Computed values

Crystal & Symmetry & Functional & Result & lab value \\
\hline
Y₂BaF₈ & C2/m, #12 & r²SCAN+rVV10 & ρ 5.11 g/cm^3; formation energy with respect to competing phases -2 meV/atom; E_coh 6.12 eV atom⁻¹ & density = 4.97 g/cm³ (monoclinic, single crystal) \\
BaCa8Y4Hf16Cu6Te12Se & P4/mmm & r²SCAN & ρ 7.61 g/cm^3; formation energy with respect to competing phases 47 meV/atom; E_coh 4.98 eV atom⁻¹; Fermi-level density of states 0.36 per eV per atom & - \\
Ga₂SrS₄ & Fddd, #70 & r²SCAN+rVV10 & ρ 3.63 g/cm^3; formation energy with respect to competing phases -47 meV/atom; E_coh 4.29 eV atom⁻¹ & - \\
Cr₃In₂O₁₂ & R3̄, #148 & r²SCAN & ρ 3.38 g/cm^3; formation energy with respect to competing phases -61 meV/atom; E_coh 4.69 eV atom⁻¹ & - \\
PbPt₂₄Ni₇ & Pm3̄m, #221 & r²SCAN & ρ 18.66 g/cm^3; formation energy with respect to competing phases 36 meV/atom; E_coh 5.44 eV atom⁻¹; Fermi-level density of states 0.98 per eV per atom & - \\
Hf₂CaSrO₆ & P2₁/m, #11 & r²SCAN+rVV10 & ρ 7.37 g/cm^3; formation energy with respect to competing phases 11 meV/atom; E_coh 7.16 eV atom⁻¹ & - \\
RhRu₃SrRbAs₄ & Pmm2, #25 & r²SCAN & ρ 6.78 g/cm^3; formation energy with respect to competing phases 17 meV/atom; E_coh 4.53 eV atom⁻¹; Fermi-level density of states 0.36 per eV per atom & - \\
ordered Sn₀.₂₅Ge₀.₅Si₀.₂₅ & C2/c, #15 & r²SCAN & ρ 4.90 g/cm^3; E_coh 3.84 eV atom⁻¹ & - \\